Calculated properties

Within r2SCAN meta-GGA, monoclinic LiPrO2 [P21/c] is found to have an electron effective mass including polaronic renormalisation of 3.8 m_e.
Within r2SCAN meta-GGA, orthorhombic neodymium scandate [Pnma] is found to have an electron effective mass including polaronic renormalisation of 4.9 m_e.
Within r2SCAN meta-GGA, orthorhombic CuTaS3 [Pnma] is found to have an electron effective mass including polaronic renormalisation of 1.7 m_e.
monoclinic Sr2ScNbO6 [C2/m] was studied in r2SCAN meta-GGA, where its electron effective mass including polaronic renormalisation equals 1.7 m_e.
Within r2SCAN meta-GGA, orthorhombic BaSi6N8 [Imm2] is found to have an electron effective mass including polaronic renormalisation of 2.1 m_e.
Within r2SCAN meta-GGA, La2MgO2Se2 [P-4m2] is found to have an electron effective mass including polaronic renormalisation of 1.5 m_e.
orthorhombic RbGaH2 [Pnma] was studied in r2SCAN meta-GGA, where its electron effective mass including polaronic renormalisation equals 0.35 m_e.
orthorhombic K2Li14Zr3O14 [Immm] was studied in r2SCAN meta-GGA, where its electron effective mass including polaronic renormalisation equals 2.3 m_e.
BeCN2 [Cm] was studied in r²SCAN+rVV10 and r²SCAN, where its electron effective mass including polaronic renormalisation equals 1.6 m_e.
Within r2SCAN meta-GGA, orthorhombic Ca3InN3 [Cmcm] is found to have an electron effective mass including polaronic renormalisation of 0.29 m_e and a polaronic hole mass of 0.93 m_e.
Within r2SCAN meta-GGA, Wadsley–Roth Nb12WO33 is found to have an electron effective mass including polaronic renormalisation of 1.8 m_e.
Within r2SCAN meta-GGA, baddeleyite-type niobium oxynitride [P21/c] is found to have an electron effective mass including polaronic renormalisation of 1.8 m_e and a polaronic hole mass of 2.2 m_e.
tetragonal perovskite TiSnO3 [P4mm] was studied in r2SCAN meta-GGA, where its electron effective mass including polaronic renormalisation equals 3.9 m_e.
monoclinic Lu(SeO3)F [P21/m] was studied in r2SCAN meta-GGA, where its electron effective mass including polaronic renormalisation equals 6.8 m_e.
Within r2SCAN meta-GGA, α-P3N5 [C2/c] is found to have an electron effective mass including polaronic renormalisation of 1.8 m_e.
α-vanadium pentoxide was studied in r²SCAN+rVV10 and r²SCAN, where its electron effective mass including polaronic renormalisation equals 6.1 m_e and its polaronic hole mass equals 6.8 m_e.
Within r²SCAN+rVV10 and r²SCAN, Tl3PbCl5 [P41] is found to have an electron effective mass including polaronic renormalisation of 3.3 m_e.
Within r²SCAN+rVV10 and r²SCAN, hexagonal ordered BaAgAs0.5P0.5 [P-6m2] is found to have an electron effective mass including polaronic renormalisation of 0.61 m_e.
Within r²SCAN+rVV10 and r²SCAN, rhombohedral Na4HgP2 [R-3m] is found to have an electron effective mass including polaronic renormalisation of 1.0 m_e.
monoclinic scandium oxyfluoride [P21/c] was studied in r2SCAN meta-GGA, where its electron effective mass including polaronic renormalisation equals 15 m_e.
Within r2SCAN meta-GGA, orthorhombic phospham [P212121] is found to have an electron effective mass including polaronic renormalisation of 1.6 m_e.
Within r2SCAN meta-GGA, rhombohedral Ba9Sc2Si6O24 [R-3] is found to have an electron effective mass including polaronic renormalisation of 7.5 m_e.
Within r2SCAN meta-GGA, tetragonal strontium trisulfide [P-421m] is found to have an electron effective mass including polaronic renormalisation of 1.3 m_e and a polaronic hole mass of 7.9 m_e.
Within r2SCAN meta-GGA, ilmenite-type ZnTiO3 [R-3] is found to have an electron effective mass including polaronic renormalisation of 12 m_e and a polaronic hole mass of 3.2 m_e.
Within r2SCAN meta-GGA, ZnTiN2 [Pna21] is found to have an electron effective mass including polaronic renormalisation of 1.5 m_e.
Within r2SCAN meta-GGA, brannerite-type magnesium metavanadate [C2/m] is found to have an electron effective mass including polaronic renormalisation of 9.4 m_e.
Within r2SCAN meta-GGA, Zr3Ni4Bi4 [I-42m] is found to have an electron effective mass including polaronic renormalisation of 0.73 m_e.
La2Mo3O12 [P-421m] was studied in r2SCAN meta-GGA, where its electron effective mass including polaronic renormalisation equals 11 m_e.
Within r2SCAN meta-GGA, trigonal ZnHfN2 [P3m1] is found to have an electron effective mass including polaronic renormalisation of 1.6 m_e.
Within r2SCAN meta-GGA, monoclinic Y2Te4O11 [C2/c] is found to have an electron effective mass including polaronic renormalisation of 5.8 m_e and a polaronic hole mass of 7.4 m_e.
tetragonal AuAl5Te8 [P-42m] was studied in r²SCAN+rVV10 and r²SCAN, where its electron effective mass including polaronic renormalisation equals 0.44 m_e and its polaronic hole mass equals 0.84 m_e.
Within r2SCAN meta-GGA, trigonal Sc2WO6 [P321] is found to have an electron effective mass including polaronic renormalisation of 4.9 m_e.